DFT results

r2SCAN gives the La2Ni2In(100) surface (P4/mbm) (film 11.3 angstroms in thickness) (remark: doubtful: it includes the strain energy of another functional's geometry) a surface energy of 1.11 J/m².